Computed values

1. Au3In (P63/mmc): r²SCAN Au–Au nearest-neighbor distance 2.91 angstrom, minimum Au–In interatomic distance 2.92 angstrom
2. Rb3ErF6 (Fm-3m): r²SCAN minimum Er–F interatomic distance 2.13 angstrom, minimum Rb–F interatomic distance 2.62 angstrom
3. KAgBr4 (No. 15): r²SCAN+rVV10 minimum Ag–Br interatomic distance 2.45 angstrom, minimum K–Br interatomic distance 3.40 angstrom
4. Ag2BiCl5 (C2/c): r²SCAN+rVV10 minimum Ag–Cl interatomic distance 2.60 angstrom, minimum Bi–Cl interatomic distance 2.69 angstrom
5. Ca3As2 (R-3c): r²SCAN+rVV10 minimum Ca–As interatomic distance 2.89 angstrom
6. Ca11MgSb9 (Iba2): r²SCAN+rVV10 minimum Mg–Sb interatomic distance 2.84 angstrom, Sb–Sb nearest-neighbor distance 2.89 angstrom, minimum Ca–Sb interatomic distance 3.00 angstrom
7. CuCrSnSe4 (No. 74): r²SCAN minimum Cu–Se interatomic distance 2.42 angstrom, minimum Cr–Se interatomic distance 2.56 angstrom, minimum Sn–Se interatomic distance 2.69 angstrom
8. SrMg3 (No. 225): r²SCAN Mg–Mg nearest-neighbor distance 3.33 angstrom, minimum Sr–Mg interatomic distance 3.33 angstrom
9. BaCdSb (C2/m): r²SCAN+rVV10 Cd–Cd nearest-neighbor distance 2.87 angstrom, minimum Cd–Sb interatomic distance 2.95 angstrom, minimum Ba–Sb interatomic distance 3.46 angstrom
10. PdCuAuIn (No. 216): r²SCAN minimum Cu–Au interatomic distance 2.75 angstrom, minimum Pd–Cu interatomic distance 2.75 angstrom, minimum Pd–In interatomic distance 2.75 angstrom
11. HgInAlSe4 (No. 82): r²SCAN+rVV10 minimum Al–Se interatomic distance 2.40 angstrom, minimum In–Se interatomic distance 2.60 angstrom, minimum Hg–Se interatomic distance 2.66 angstrom
12. SrCa3Pu2N6 (No. 12): r²SCAN minimum Pu–N interatomic distance 2.04 angstrom, minimum Ca–N interatomic distance 2.33 angstrom, minimum Sr–N interatomic distance 2.52 angstrom